Calculated properties

DFT-r2SCAN gives an O atom (bonded to 4 In; 3.74 Å from the defect) at interstitial H (charge +1; as a hydroxyl; nearest metals In at 2.5 Å, Zn at 2.6 Å, In at 2.6 Å, Zn at 2.7 Å and Zn at 2.8 Å) in amorphous InGaZnO_x (In/Ga/Zn molar ratio 2/1/3) (remark: not checked against measurements; a learned potential made the glass; without the cell's charged background, about 0.2 eV higher per unit of positive charge; with the core hole its sign may differ) an initial-state O 1s core-level binding energy shift relative to the O average in the defect-free film of 0.29 eV and an initial-state oxygen 1s core-electron binding energy minus that of the same atom without the defect of 0.06 eV.

HSE06-D3(BJ) on r²SCAN+rVV10 geometries predicts that a bilayer of GaSe-type Ga2SSe (Se-Ga-Ga-S from the bottom) on SnS2 in AbC AbbA stacking (sites lettered from the bottom, anions in capitals, strained to a common lattice) (remark: not checked against measurements) has an out-of-plane potential difference (top minus bottom, in vacuum) of -187.6 mV.

DFT-r2SCAN gives palladium silicide (space group #189) (Fe2P-type, (11-20)[0001] shear, other stress components relaxed) a modulus of rigidity at low strain of 104 GPa.

HISS gives an O vacancy next to C at the O position in α-alumina (spin state with total moment 0 μB for defect charge 0 and 1 μB for defect charge -1) (remark: this method missed its lab check) an acceptor ionization energy (−1/0) of 5.69 eV and a transition level ε(−1/0) measured down from the CBM of 3.75 eV.

r²SCAN+rVV10 gives the removal of one surface atom as CCl(g) on diamond(111), with one H on each top C atom, after replacing 9.1 H per nm² by Cl (0.88 nm² cell) (remark: not checked against measurements; an upper bound) a minimum removal energy over the sites sampled, any ligands coming from the surface of 8.48 eV.

rev-vdW-DF2 predicts that the reaction CH3CH2CH2C* → CH3CH2CHC* + H* on Si-terminated HfSi(210) (axes b < c < a) has a length of the breaking C-H bond in the transition state of 1.67 Å, an imaginary frequency of the transition state (magnitude, rigid slab) of 941 cm-1, a net QTAIM charge on the adsorbate in the transition state of -1.66 e and a ZPE correction to the forward barrier of -0.15 eV.

rev-vdW-DF2 predicts that the band of the bend of OH bonded to Hf and Si (mixed with the Hf-O stretch of OH bonded to Hf; the lower in wavenumber of 2 such; one mode per cell) at the reacting site after the step O-Hf(C5H5)(OH)2* + H2O → O-Hf(OH)3* + CpH (earlier: HfCp(NMe2)3 binds at O-H and loses NMe2 as HNMe2, then H2O replaces the grafted group's NMe2 with OH, releasing HNMe2 (twice)) on low-cristobalite SiO2(101) (single-silanol coverage: 4.9 nm⁻²) (1.6 nm² surface cell) (remark: such values missed their lab check in r2SCAN+rVV10; the product may have lower forms; less sure, as it couples to atoms that were held) has a harmonic frequency of 591 cm-1.

HISS gives Ge at the Hf position in hafnon (hafnium silicate) (spin state with total moment 0 μB for defect charge 0 and 1 μB for defect charge -1) (remark: one charge is never the lowest (negative U); from an extrapolated curve; such barriers missed their lab check, and real ones can be far lower) an Eb,n (classical, CC diagram, q = 0 before capture) of 0.26 eV.

binary-encounter-Bethe (BEB) theory on G0W0 levels//ωB97X-D3(BJ) gives gaseous GeMe3(OPh) (name: trimethyl(phenoxy)germane) (remark: not checked against measurements) an energy of the electron-impact ionisation cross-section maximum of 72 eV.

rev-vdW-DF2 predicts that Sn on W's site beside an adatom of H in free-standing monolayer 2H-WSe2 (remark: the same atoms are lower as another defect; a lower bound, as the guest's own compounds aren't counted; not checked against measurements) has an E_f^0 under W-rich growth, Sn from α-Sn, H from gas-phase H2 of 4.46 eV and an E_f^0 under Se-rich growth, Sn from α-Sn, H from gas-phase H2 of 2.98 eV.

DFT-PBEsol gives the polar Pca2₁ phase of HfO2 with 6.25 cat.% Mg and 12.5 cat.% Nb (fully relaxed (zero stress), one Hf26Nb4Mg2O64 SQS realization, single ferroelectric domain, Voigt axes 1 ∥ long lattice vector and 3 ∥ P counted from fluorite) (remark: not checked against measurements) a C44 of 83 GPa, a C55 of 82 GPa and a C66 of 121 GPa.

r²SCAN on HSE06 geometries predicts that Sn at the Ga position next to Li at the Ga position in β-gallium oxide (charge +1, spin 1, on the Ga site with 4 O at a mean 1.84 Å and the Ga site with 6 O at a mean 2.00 Å, about Cs symmetry, nucleus: Li with 4 O at 1.83 to 1.93 Å, part of the defect, 1.93 Å from the atom with the most spin) has a contact hyperfine coupling to the lithium-7 nucleus of -3.18 MHz, an axial component b of the ⁷Li hyperfine tensor (A∥ = A_iso + 2b) of -1.05 MHz, a ⁷Li quadrupole coupling constant (QCC) of 0.22 MHz and a ∫(ρ↑ − ρ↓) dV over the atom's Voronoi cell of -0.009 electrons.

r²SCAN+rVV10 gives the etch step COF2(g) → COF (on 1 La and 1 O) + F (on 3 La), with the surface's La-O formed (COF2 breaking its C-F bond) on bare (0001) surface of hexagonal La2O3 (cell area 1.20 nm²) (remark: the saddle covers only a later part of the step) a scissile F–C bond length in the transition structure of 1.77 Å.

DFT (LDA) gives polar orthorhombic ZrO2 (space group 29) with a cation-site Ti fraction of 12.5% (epitaxial constraint: polar phase (111), biaxial strain 0%, orientation of lowest energy for this phase, 1 SQS, Zr28Ti4O64) (remark: not checked against measurements) a relative energy (polar Pca2_1 film = 0) of 0.0 meV per formula unit.

harmonic transition-state theory on rev-vdW-DF2 predicts that the reaction HfH(cyclo[CCHCHCHCH])* → Hf(cyclo[CCHCHCHCH])* + H* on Hf/N-terminated HfN(100) (remark: this method missed its lab check on barriers) has a 200 °C forward rate constant, log10(k/s⁻¹) of -0.5, a 300 °C forward rate constant, log10(k/s⁻¹) of 2.0, a 400 °C forward rate constant, log10(k/s⁻¹) of 3.7 and a log10(k_rev/s⁻¹) at 300 °C, per site at unit coverages of 10.0.

LC-ωPBE-D3(BJ)/SMD//B3LYP-D4 predicts that the B-O bond-breaking reaction in wet etching of borosilicate glass (modeled as a B(OH)2-OSi(OH)3 cluster) by aqueous HF (explicit solvation +1 H₂O, etchant 1 mol·L⁻¹, associative alternative to the lowest path located) (remark: this method missed its lab check) has an effective activation Gibbs energy at 25 °C (maximum rise above the lowest preceding minimum, reactants included) of 73.5 kJ mol⁻¹.

HSE06 ΔSCF on r²SCAN+rVV10 geometries predicts that an N atom (in C8H26N4Sn; bonded to H, 2 C and Sn; donating an H bond to O; N-C 1.47 Å, N-Sn 2.44 Å) of reacted Sn(NMe2)4 (turned into C8H26N4Sn (with H2 from the slab, on Ge)) on dimerized (100) face of Si0.5Ge0.5, each dimer carrying OH on its silicon atom and H on its germanium atom, with the OH groups zigzagging from side to side along the row (θ = 0.82 nm⁻²) (remark: not checked against measurements; one random arrangement of the alloy; other products may be lower) has a N 1s XPS peak shift in binding energy, referenced to the N site bonded to 2 C and Sn in the gas-phase TDMASn precursor of 0.93 eV.

rev-vdW-DF2 predicts that the reaction Ru(dmpd)2* + O* → Ru(CH3C(CH)CHC(CH2)CH3)(dmpd)* + OH* on Ru(0001) precovered with 5.0 O per nm² (1.59 nm² cell, dmpd: 2,4-dimethylpentadienyl) has a length of the breaking C-H bond in the transition state of 1.35 Å, a transition-state H–O distance for the bond being formed of 1.29 Å, an imaginary frequency of the transition state (magnitude, rigid slab) of 1397 cm-1, a net QTAIM charge on the adsorbate in the transition state of -0.50 e and a ZPE correction to the forward barrier of -0.12 eV.

DFT-HSE06 gives a N vacancy next to Ca at the Al position in wurtzite aluminum nitride (spin state with total moment 0 μB for defect charge +2 and 1 μB for defect charge +1) a mass-weighted structural difference ΔQ = (Σ mi ΔR_i²)^½ between charge states +2 and +1 of 2.68 amu^½ Å and a maximum atomic displacement between charge states +2 and +1 of 0.31 Å.

DFT-r2SCAN predicts that a free-standing (101) nanofilm (thickness 1.12 nm) of copper dialuminide (space group #140) (18-atomic-layer slab, Al-terminated on both sides, unrelaxed spacing of 0.34 Å to the subsurface Cu layer, ordered O adlayer of 4.3 atoms/nm² on the top surface) has an adsorption height of O relative to the highest film atom of 0.92 Å, a d_min(O_ads–Al) of 1.75 Å and a d_min(O_ads–Cu) of 2.17 Å.

ωB97M-V/C-PCM//B3LYP-D4 gives H2O + Ga(OH)2(NHGaCl2(H2O))(H2O) → Ga(OH)2(NH2)(H2O) + GaCl2(OH)(H2O) in aqueous solution (undissociated solutes at 1 mol L⁻¹ in pure water, no explicit solvent molecules) (remark: checked against only a few measurements) a ΔG of reaction (25 °C) of 2.7 kJ mol⁻¹.

DFT-r2SCAN gives iron monoaluminide (space group #221) (tensile axis ∥ [100], all other σij = 0) (remark: a lower, probably false magnetic state was set aside; run without spin, though a magnetic state lies lower at the highest stress) a ρv² of the slowest elastic wave at 5% elongation of 68.6 GPa.

r²SCAN+rVV10 + harmonic transition-state theory on rescaled rev-vdW-DF2 geometries and vibrations gives inward H diffusion at stepped Rh(211) (15.5 H atoms per nm² adsorbed (11 per cell), weakest-bound atom only, from its best site no deeper than 2.15 Å to the best site in the 2.15–4.3 Å depth range, remaining H left on the surface, over-the-barrier only) (remark: not checked against measurements; the slab may have a lower magnetic state) a rate constant at 200 °C expressed as log₁₀(k/s⁻¹) of 7.3, a rate constant at 300 °C expressed as log₁₀(k/s⁻¹) of 8.3 and a rate constant at 400 °C expressed as log₁₀(k/s⁻¹) of 9.0.

DFT-r2SCAN predicts that Nb segregant at the Ta-terminated Rh(111)/WC-type TaN(0001) coincidence interface (substitutional on Rh (3.3 Å from the interface plane, one solute per 1.00 nm²), 16:13 commensurate cells, misorientation 13.9°, TaN strains 1.5% and 1.5%) (remark: not checked against measurements; an idealized interface, with no sites tried inside the TaN) has a segregation energy ΔE_seg from a bulk Rh substitutional site (negative if bound) of 0.23 eV.